First-principles data

r2SCAN+rVV10 gives monoclinic In2Te3 (No. 12) an average QTAIM charge of In of 0.81 e and an average QTAIM charge of Te of -0.54 e.
r2SCAN shifted to the HSE06 gap gives hexagonal TlGaSiO4 (No. 173) a long-wavelength index of refraction of 1.81, a clamped-ion dielectric permittivity ε(∞) of 3.26, a refractive index at a wavelength of 589 nm of 1.84, a birefringence Δn at long wavelengths of 0.020, a birefringence at 589 nm of 0.023 and an Abbe number (νd) of 34.
DFT (r2SCAN) predicts that orthorhombic CuNiGeS4 (No. 74) has a magnitude of e²qQ/h at the Ni site of 3.33 MHz, a max. NQR freq. (Ni) of 1.85 MHz, a principal component of the electric field gradient at the germanium site of -4.31 ×10²¹ V/m², a Ge-site field-gradient asymmetry parameter of 0.17, a magnitude of e²qQ/h at the Ge site of 20.4 MHz and a max. NQR freq. (Ge) of 3.40 MHz.
DFT (r2SCAN) gives orthorhombic Hf3CoC (No. 63) a Fermi-level density of states of 0.53 per eV per atom.
DFT (r2SCAN) predicts that monoclinic Y6CP2Te3 (No. 12) has an elastic tensor component C11 of 151 GPa, an elastic tensor component C12 of 39.1 GPa, an elastic tensor component C13 of 50.3 GPa, an elastic tensor component C22 of 151 GPa, an elastic tensor component C23 of 49.2 GPa and an elastic tensor component C33 of 140 GPa.
DFT (r2SCAN) predicts that tetragonal Sr5In3 (No. 140) has a worst-axis ρ0λ of 45.4 ×10⁻¹⁶ Ω m² and a transport spin polarisation of 23 %.
DFT (r2SCAN) gives tetragonal SmCr2Si2 (No. 139) a wavelength of the reflectance dip of 460 nm and a reflectance R(λ_dip) of 43 %.
DFT (r2SCAN) gives trigonal ScRu3Ga2 (No. 164) a Fermi-level density of states of 0.69 per eV per atom.
r2SCAN+U gives NbVO4 (C2/c) a mean V spin moment together with the spin it induces in its surroundings of 2 μ_B.
DFT (r2SCAN) predicts that Mg2NiAuN (P4/mmm) (remark: metallic, and in good metals electrons carry most of the heat) has a bulk modulus divided by modulus of rigidity of 1.92, a compressional wave velocity of 5.08 km/s, a transverse sound velocity of 2.81 km/s, a vm of 3.13 km/s, a Debye characteristic temperature of 390 K and an amorphous limit of the lattice thermal conductivity of 1.0 W m-1 K-1.
r2SCAN+SOC predicts that orthorhombic Mo2MnB2 (No. 71) has a mL(Mo) with spins along the a direction of -0.004 μ_B, a mL(Mn) with spins along the a direction of 0.038 μ_B, a molybdenum orbital moment m_orb for S ∥ c of -0.001 μ_B and a manganese orbital moment m_orb for S ∥ c of 0.029 μ_B.
DFT (r2SCAN) predicts that monoclinic La2Ag7Al3 (No. 10) has an E_form of -0.31 eV atom⁻¹.
DFT (r2SCAN) gives hexagonal Sc3RhAl3Sn2 (No. 189) an unscreened Drude plasma frequency ħω_p of 2.95 eV, a lowest plasmon excitation energy of 15.08 eV, an αs (opaque sample) of 51 %, a light transmittance τv of a 10 nm layer of 24 %, an energy width ΔE of the hyperbolic window of 0.00 eV and a mean ε2 over 800–2500 nm (interband only, no Drude term) of 18.
DFT (r2SCAN) predicts that trigonal LaCu3S3 (No. 162) has a calculated VBM–CBM gap of 1.43 eV.
DFT (r2SCAN) gives monoclinic PtSn6Sb (No. 12) a 5s orbital population per Sb atom (occupied states) of 1.6, an EF-referenced center of mass of the occupied Sb 5s partial DOS of -9.67 eV, a 5p orbital population per Sb atom (occupied states) of 3.3 and an EF-referenced center of mass of the occupied Sb 5p partial DOS of -3.42 eV.
r2SCAN+rVV10 predicts that orthorhombic Ca5Te4Se (No. 71) has a 5s orbital population per Te atom (occupied states) of 1.8, a band center ε_5s − E_VBM of occupied Te states of -10.14 eV, a 5p orbital population per Te atom (occupied states) of 5.4, a band center ε_5p − E_VBM of occupied Te states of -1.68 eV, a 4p orbital population per Se atom (occupied states) of 5.4 and a band center ε_4p − E_VBM of occupied Se states of -2.01 eV.